{"compound": "RuPd2NiGe2", "space_group": "P-4m2, No. 115", "system": "(001) surface, d_slab = 13.0 Å", "method": "PBE", "mean density of states in a window of roughly ±0.2 eV centred on EF [states/eV per atom]": 0.966}
{"compound": "PtPdGeSi", "space_group": "Pmc2_1, No. 26", "system": "(010) surface, d_slab = 12.3 Å", "method": "r2SCAN", "mean density of states in a window of roughly ±0.2 eV centred on EF [states/eV per atom]": 0.441}
{"compound": "Al2Cu", "system": "(100) surface slab, approx. thickness 9 Å, Ir instead of the outermost Al", "method": "PBEsol", "mean density of states in a window of roughly ±0.2 eV centred on EF [states/eV per atom]": 0.471}
{"compound": "RuB2-type osmium diboride", "system": "(100) surface, d_slab = 8.6 Å", "method": "PBEsol", "mean density of states in a window of roughly ±0.2 eV centred on EF [states/eV per atom]": 0.246}
{"compound": "Ru3Rh4", "space_group": "C2/m, No. 12", "system": "(100) surface, d_slab = 13.4 Å", "method": "LDA", "mean density of states in a window of roughly ±0.2 eV centred on EF [states/eV per atom]": 1.342}
{"compound": "LiSn2As2", "space_group": "R-3m, No. 166", "system": "(11-20) surface, d_slab = 8.0 Å", "method": "r2SCAN", "mean density of states in a window of roughly ±0.2 eV centred on EF [states/eV per atom]": 0.257}
{"compound": "AlB2 (aluminium diboride)", "space_group": "P6/mmm, No. 191", "system": "(11-20) surface, d_slab = 6.0 Å", "method": "rev-vdW-DF2", "mean density of states in a window of roughly ±0.2 eV centred on EF [states/eV per atom]": 0.232}
{"compound": "ZrTiCoSi2", "space_group": "I-4m2", "system": "(100) surface, 5.7 Å film", "method": "PBE", "mean density of states in a window of roughly ±0.2 eV centred on EF [states/eV per atom]": 0.846, "spin polarization near the Fermi level [%]": -3.74, "maximum local spin moment [μB]": 0.549}
{"compound": "PtNiAl3", "space_group": "P3m1, No. 156", "method": "r²SCAN+rVV10", "mean density of states in a window of roughly ±0.2 eV centred on EF [states/eV per atom]": 0.191, "VRH shear modulus G [GPa]": 89.49, "E_VRH [GPa]": 225.7, "second-order elastic constant C11 [GPa]": 258.9, "second-order elastic constant C12 [GPa]": 101.4, "second-order elastic constant C13 [GPa]": 94.04}
{"compound": "LiGeSi", "space_group": "R3m, No. 160", "system": "(11-20) surface, d_slab = 5.8 Å", "method": "PBEsol+D3(BJ)+SOC", "mean density of states in a window of roughly ±0.2 eV centred on EF [states/eV per atom]": 0.265}
{"compound": "PtNiAl2", "space_group": "P4/mmm, No. 123", "system": "(110) surface, d_slab = 4.2 Å", "method": "revPBE", "mean density of states in a window of roughly ±0.2 eV centred on EF [states/eV per atom]": 0.606}
{"compound": "SnSTe", "space_group": "P3m1, No. 156", "system": "ultrathin sheet, 4-layer slab", "method": "LDA (VWN)", "mean density of states in a window of roughly ±0.2 eV centred on EF [states/eV per atom]": 0.353}
{"compound": "CoNiGeSi", "space_group": "P2_1, No. 4", "system": "(100) surface, d_slab = 9.2 Å", "method": "PBEsol", "mean density of states in a window of roughly ±0.2 eV centred on EF [states/eV per atom]": 0.625}
{"compound": "half-Heusler YAuPb", "system": "(110) surface, d_slab = 7.1 Å", "method": "revPBE", "mean density of states in a window of roughly ±0.2 eV centred on EF [states/eV per atom]": 0.930}
{"compound": "CeRh2P2", "space_group": "P4/nmm, No. 129", "system": "(100) surface, d_slab = 4.1 Å", "method": "PBEsol", "mean density of states in a window of roughly ±0.2 eV centred on EF [states/eV per atom]": 1.236}
{"compound": "Co (cobalt metal)", "space_group": "Fd-3m, No. 227", "system": "(001) surface, d_slab = 7.5 Å", "method": "PBE", "mean density of states in a window of roughly ±0.2 eV centred on EF [states/eV per atom]": 1.170, "spin polarization near the Fermi level [%]": -75.11, "maximum local spin moment [μB]": 1.870}
{"compound": "TiSi (titanium monosilicide)", "space_group": "Cmmm, No. 65", "method": "PBEsol", "mean density of states in a window of roughly ±0.2 eV centred on EF [states/eV per atom]": 0.565}
{"compound": "GeNiSi", "space_group": "F-43m", "system": "(110) surface, 3.9 Å film", "method": "LDA", "mean density of states in a window of roughly ±0.2 eV centred on EF [states/eV per atom]": 0.411}
{"compound": "FeB-type hafnium monosilicide", "space_group": "Pnma, No. 62", "method": "PW91", "mean density of states in a window of roughly ±0.2 eV centred on EF [states/eV per atom]": 0.221}
{"compound": "Ru (elemental ruthenium)", "system": "(0001) surface slab, approx. thickness 11 Å, Pt instead of the outermost Ru", "method": "PBE", "mean density of states in a window of roughly ±0.2 eV centred on EF [states/eV per atom]": 0.860}
{"compound": "VPt2", "system": "(001) surface slab, approx. thickness 13 Å, Ni instead of the outermost Pt", "method": "PBE", "mean density of states in a window of roughly ±0.2 eV centred on EF [states/eV per atom]": 1.190, "spin polarization near the Fermi level [%]": 1.10, "maximum local spin moment [μB]": 0.538}
{"compound": "TiW", "space_group": "P2_1/m, No. 11", "system": "(100) surface, d_slab = 5.5 Å", "method": "PBE", "mean density of states in a window of roughly ±0.2 eV centred on EF [states/eV per atom]": 1.405}
{"compound": "ordered Hf0.5Zr0.5Si0.5Ge0.5", "space_group": "Pmn2_1, No. 31", "system": "(100) surface, d_slab = 5.7 Å", "method": "PBEsol", "mean density of states in a window of roughly ±0.2 eV centred on EF [states/eV per atom]": 0.405}
{"compound": "HfTiSe2Te2", "space_group": "P2/m", "system": "sheet, 2 layers", "method": "r²SCAN+rVV10", "mean density of states in a window of roughly ±0.2 eV centred on EF [states/eV per atom]": 0.231}
{"compound": "TiNbO4", "space_group": "Pnc2, No. 30", "system": "(010) surface, d_slab = 4.7 Å", "method": "PBEsol", "mean density of states in a window of roughly ±0.2 eV centred on EF [states/eV per atom]": 0.561, "maximum local spin moment [μB]": 0.001}
{"compound": "CuSnS2", "space_group": "P4mm, No. 99", "system": "ultrathin sheet, 5-layer slab", "method": "LDA", "mean density of states in a window of roughly ±0.2 eV centred on EF [states/eV per atom]": 0.330}
{"compound": "rock-salt scandium(III) nitride", "space_group": "Fm-3m, No. 225", "method": "PBE+rVV10L", "mean density of states in a window of roughly ±0.2 eV centred on EF [states/eV per atom]": 0.027}
{"compound": "AuCuSn8", "space_group": "C222, No. 21", "system": "(010) surface, d_slab = 12.2 Å", "method": "r2SCAN", "mean density of states in a window of roughly ±0.2 eV centred on EF [states/eV per atom]": 0.468}
{"compound": "Bi2O2Te (bismuth oxytelluride)", "space_group": "I4/mmm, No. 139", "method": "PBE+D4", "mean density of states in a window of roughly ±0.2 eV centred on EF [states/eV per atom]": 0.056}
{"compound": "MgAg", "space_group": "Pm-3m", "system": "(110) surface, 11.4 Å film", "method": "PBE", "remark": "doubtful", "mean density of states in a window of roughly ±0.2 eV centred on EF [states/eV per atom]": 0.309}
{"compound": "Sn2Si3C4Ge", "space_group": "P3m1", "system": "(11-20) surface, 5.2 Å film", "method": "r2SCAN", "mean density of states in a window of roughly ±0.2 eV centred on EF [states/eV per atom]": 0.269}
{"compound": "NaCl-type scandium monobismuthide", "system": "(110) surface, d_slab = 12.6 Å", "method": "revPBE", "mean density of states in a window of roughly ±0.2 eV centred on EF [states/eV per atom]": 0.328}